At the r²SCAN+rVV10 level, AlGaK2O4 (P2/m, no. 10) shows a volume of 11.5 Å³ per atom.

At the BEEF-vdW level, La2CoGe (R3m) shows a volume of 28.8 Å³ per atom.